Calculated properties

At the r2SCAN level, Pd2Ni2Pt4Li (Imm2, no. 44) shows a density of 14.80 g/cm³, a mean distance to the nearest neighbour of 2.621 Å, a lattice constant a of 3.812 Å, a lattice constant b of 8.136 Å, a lattice constant c of 8.083 Å and a mean distance from the Li site to its 12 nearest neighbours of 2.671 Å.

According to r2SCAN, Cd3SnSe4 (I4/mmm, no. 139) has a density of 6.670 g/cm³, a mean distance to the nearest neighbour of 2.845 Å, a lattice constant a of 5.786 Å, a lattice constant c of 11.48 Å and a mean distance from the Cd site to its 6 nearest neighbours of 2.877 Å.

At the PBEsol level, CuRh2 (P2/m, no. 10) shows a density of 11.51 g/cm³, a mean distance to the nearest neighbour of 2.587 Å, a lattice constant a of 4.566 Å, a lattice constant b of 2.648 Å, a lattice constant c of 6.427 Å and a β of the conventional cell of 90.08 °.

At the PBEsol level, Au4PdU (F-43m, no. 216) shows a density of 17.06 g/cm³, a mean distance to the nearest neighbour of 2.841 Å, a lattice constant a of 7.610 Å and a mean distance from the Au site to its 6 nearest neighbours of 2.691 Å.

According to PBEsol, Rh10MoV (Imm2, no. 44) has a density of 12.02 g/cm³, a mean distance to the nearest neighbour of 2.640 Å, a lattice constant a of 8.095 Å, a lattice constant b of 8.582 Å, a lattice constant c of 4.675 Å and a mean distance from the Mo site to its 12 nearest neighbours of 2.684 Å.

At the r2SCAN+rVV10 level, HCl (Fm-3m, no. 225) (at 1.5 GPa) shows a density of 2.718 g/cm³, a mean distance to the nearest neighbour of 2.233 Å and a shortest distance from H to another atom of 2.233 Å. Experiment gives HCl (solid) at ambient pressure a density of 1.503 g/cm³ (78 K).

According to r2SCAN+rVV10, La3S4 (R-3m) has a density of 4.569 g/cm³, a mean distance to the nearest neighbour of 2.844 Å, a lattice constant a of 4.261 Å, a lattice constant c of 37.79 Å and a mean distance from the S site to its first shell of neighbours of 2.937 Å. In the lab, La3S4 (I-43d) shows a density of 5.44 g/cm³ (x-ray).

At the r2SCAN level, ZnAlInS2Te2 (C2) shows a density of 4.502 g/cm³, a mean distance to the nearest neighbour of 2.418 Å, a lattice constant a of 8.142 Å, a lattice constant b of 11.04 Å, a lattice constant c of 5.936 Å and a β of the conventional cell of 133.3 °.

At the r2SCAN level, Ag3Ru4W (I4/mmm, no. 139) shows a density of 12.53 g/cm³, a mean distance to the nearest neighbour of 2.709 Å, a lattice constant a of 3.936 Å, a lattice constant c of 15.60 Å and a mean distance from the Ru site to its 12 nearest neighbours of 2.776 Å.

According to r2SCAN, SbAl4BAs6 (P3m1, no. 156) has a density of 4.166 g/cm³, a mean distance to the nearest neighbour of 2.377 Å, a lattice constant a of 3.887 Å, a lattice constant c of 21.01 Å and a mean distance from the Sb site to its 4 nearest neighbours of 2.863 Å.

According to PBEsol, GaCuO2 (Pm, no. 6) has a density of 5.949 g/cm³, a mean distance to the nearest neighbour of 1.886 Å, a lattice constant a of 5.401 Å, a lattice constant b of 6.671 Å, a lattice constant c of 5.406 Å and a β of the conventional cell of 108.7 °. In the lab, GaCuO2 (R-3m) shows a density of 6.034 g/cm³ (X-ray).

According to rev-vdW-DF2, W2NbS8 (P-3m1, no. 164) has a density of 4.544 g/cm³, a mean distance to the nearest neighbour of 2.211 Å, a lattice constant a of 7.144 Å, a lattice constant c of 5.929 Å and a mean distance from the Nb site to its 6 nearest neighbours of 2.433 Å.